DFT results

the intermediate in the aqueous cleavage of the W-O bond of WO2(OH)-OWO2OH (a cluster model of WO3) by F⁻, 6 further explicit waters, etchant at 1 mol/L, a path on which the metal first binds the new group; at this point: with the bond whole and a new group other than water on the metal by B3LYP-D4/C-PCM => W–O_LG distance (LG: leaving group) 1.920 Å, W–F distance to the incoming group 2.121 Å, angle θ between the newly formed bond and the bond to the leaving group (LG) 82 deg
the third transition state in the aqueous cleavage of the W-O bond of WO2(OH)-OWO2OH (a cluster model of WO3) by oxalic acid, 3 further explicit waters, etchant at 1 mol/L, a path on which the metal first binds the new group; at this point: W-O breaks by B3LYP-D4/C-PCM => W–O_LG distance (LG: leaving group) 3.028 Å, imaginary-mode frequency ν_i (magnitude) 51 cm^-1